a free-standing (001) film of 6 cation layers cut from polar orthorhombic (Pca21) Hf0.5Zr0.5O2, polar axis c, Hf and Zr in alternate planes, 1×2 cell, with 2 × (OH⁻ added on the positive face and H⁺ added on the negative face), doped with 2 Y for Hf and 1 O vacancy per 53 Å² cell, dopants in the outermost cation layer at the polarization's negative face by one-shot HSE06 on r2SCAN+rVV10 orbitals and geometries (remark: not checked against measurements; sensitive to the arrangement of H; the k-mesh can miss a band edge) => ionization energy (IE) of the surface toward which the polarization points 7.51 eV, ionisation energy I of the surface with negative bound charge 7.32 eV, depth of the conduction band minimum below the vacuum level of the positive polar face 2.20 eV, electron affinity of the negative polar surface 2.01 eV, calculated electronic band gap (counting any surface states) 5.3 eV
polar orthorhombic (Pca21) Hf0.5Zr0.5O2, (111) film at +3% biaxial strain, one quasi-random Hf16Zr16O64 cell, lowest unconstrained path found for polarization reversal in 32 formula units by DFT-LDA (remark: not checked against measurements) => energy barrier for polarization reversal 22.7 meV per formula unit
a shorted capacitor of wurtzite AlN (0001) between Al(111) electrodes, 10 cation planes thick, fcc Al strained to fit the film, abrupt single-domain model by r2SCAN+rVV10 (remark: not checked against measurements) => electrode ε2 (lower principal value, matched to film, tensile +) -2.9 %, algebraically larger principal strain of the electrode made commensurate with the film (compression negative) -2.9 %
the gas-phase reaction Al(CH2CHCH2)(CH3)2 → AlH(CH3)2 + CH2CCH2 by CCSD(T)//PBE0-D3(BJ) (remark: the same calculation in ωB97M-V missed its lab check on main-group barriers; a bond opens before this saddle, over an unknown barrier) => enthalpy barrier at 298 K for one step 184.9 kJ/mol
Si-O bond cleavage in Si(OH)₃-OH by HF₂⁻ in aqueous solution, 1 further explicit water, etchant at 1 mol/L, associative path by PBE0-D3(BJ)/SMD//B3LYP-D4 (remark: this method missed its lab check; with so few waters the separated reactants lie too high, so the etchant seems too reactive) => G_rel of the reactant complex (RC) at 25 °C, with the infinitely separated reactants set to zero 4.3 kJ/mol, G(TS1) − G(separated reactants) for Si–F formation at 25 °C 42.9 kJ/mol, free energy ΔG of the reaction intermediate referenced to infinitely separated reactants (adduct, 25 °C) 26.5 kJ/mol, Gibbs free energy of TS2 (Si–O bond cleavage with H transfer) relative to the separated reactants at 25 °C 31.1 kJ/mol, relative free energy of the product complex (PC) at 25 °C, with the sum of the isolated reactants set to zero -3.8 kJ/mol
bare Ir(111), surface Ir atom (bonded to 9 Ir, and to Cl of the adsorbate; level with the adsorbate-free surface's top heavy atom; one of 4 alike) beside reacted GaCl3 (split into Cl2Ga (on Ir) and Cl (on Ir)), coverage 0.98 per nm² by r2SCAN ΔSCF on r2SCAN+rVV10 geometries (remark: its lab check passed, but had no case like this; other products may be lower) => binding energy Eb of the iridium 4f7/2 level with respect to the Fermi energy after calibration to one experimental line 60.47 eV, Ir 4f7/2 CLS relative to the substrate component -0.34 eV, Ir 4f7/2 initial-state shift vs. the substrate line -0.33 eV, Ir 4f7/2 XPS shift due to final-state effects, measured from the substrate's own peak -0.01 eV
gaseous FeBr2(CO)2, name: dibromodicarbonyliron by ωB97M-V//ωB97X-D3(BJ) => E(anion, optimized) − E(anion, neutral geometry) -0.57 eV
amorphous indium gallium zinc oxide with an atomic ratio of In:Ga:Zn = 1:3:2, Ga atom (bonded to 4 O; 3.00 Å from the defect) at interstitial H (charge -1; as H on metal; nearest metals Ga at 1.6 Å, Zn at 1.8 Å, Ga at 3.0 Å, Ga at 3.3 Å and Zn at 3.4 Å) by r²SCAN (remark: such values missed their lab check; a learned potential made the glass; usually not the lowest form at this charge) => ⁷¹Ga quadrupolar coupling constant C_Q 20.1 MHz, η (EFG) 0.33
alpha-quartz silicon dioxide (P3₂21), iridium incorporated on the silicon sublattice (IrSi), charge -3, spin 1, about C1 symmetry, nucleus: Si with 3 O at 1.66 to 1.68 Å and 1 Ir at 2.23 Å, 2.23 Å from the atom with the most spin by PBEsol on HSE06 geometries (remark: the ground state is unsure; the isotropic part lacks core polarization) => isotropic HFCC of ²⁹Si 13.9 MHz, b(²⁹Si) (A∥ = a + 2b) -1.02 MHz
*Mo(CH₂CHCHCH₂)₂ + *O → *Mo(CH₂CHCHCH₂)(CH₂CHCCH₂) + *OH on Mo(110) by optB88-vdW//rev-vdW-DF2 (remark: this method puts whole depositions too far uphill) => reaction energy at infinite separation of the adsorbed species 0.84 eV
gaseous Ga(SiH3)3⁺, doublet, cation of: tris(silyl)gallium by ωB97X-D3(BJ) => zero-point energy 2.029 eV
oxygen interstitial (O_i) in amorphous In-Ga oxide with In:Ga = 1:5, at a site where it rests at charge 0 as a peroxide ion, with O bonded to Ga at 1.94 Å, Ga at 1.95 Å, and O bonded to Ga at 1.94 Å, Fermi level at the conduction band minimum, against ½O2 by HISS (remark: a learned potential made the glass; not checked against measurements, and a related check on crystals missed; one site in one model) => defect formation energy E^f[X^q] for q = 0 1.17 eV
amorphous-phase InGaZnO₄, Zn atom (bonded to 4 O; 3.30 Å from the defect) at an O vacancy holding one H (charge +1; as H on metal; the missing O was bonded to 2 In, 1 Ga and 1 Zn; nearest metals Ga at 1.7 Å, In at 2.4 Å, Zn at 2.6 Å, In at 2.8 Å and Zn at 3.2 Å) by r²SCAN (remark: such values missed their lab check; a learned potential made the glass) => ⁶⁷Zn quadrupolar coupling constant C_Q 18.6 MHz, η (EFG) 0.19
β-silicon nitride (P6₃/m), oxygen–carbon complex (ON–CSi), charge -2, spin 1/2, on the N site with 3 Si at a mean 1.74 Å, about C1 symmetry, nucleus: Si with 4 N at 1.74 to 1.76 Å, 2.92 Å from the atom with the most spin by HSE (remark: the isotropic part lacks core polarization) => isotropic HFCC of ²⁹Si -33.4 MHz, b(²⁹Si) (A∥ = a + 2b) -2.78 MHz
amorphous Si₄₀C₄₄H₆₀ (SiC:H, [H] = 42 at.%), one HCl molecule, at the minimum-energy site of one simulation cell, centre 2.25 Å from the closest atom of the guest-free glass, closest contact H···C = 1.79 Å by PBE0-D3(BJ) on r2SCAN+rVV10 geometries (remark: not checked against measurements; the glass is a bond-switching model; for the intact gas, which may also react with the glass) => ΔE_sol (free gas → dissolved state, negative if exothermic) -0.25 eV
Ir(100) substrate with a pseudomorphic Ag coating by GGA-PBEsol (remark: the same calculation in r2SCAN+rVV10 missed its lab check on wetting) => energy per atom to add ML 1, referenced to strain-free bulk metal (negative if wetting) -0.53 eV, formation energy per atom of monolayer 2 relative to the unstrained bulk metal 0.00 eV, formation energy per atom of monolayer 3 relative to the unstrained bulk metal 0.03 eV, Δγ for the first monolayer, bulk-metal reference -1.15 J/m^2, adsorption energy per atom of the first monolayer, free-atom reference (positive = exothermic) 3.61 eV, subsurface burial energy of the first monolayer, per atom (negative if burial is favored) 1.68 eV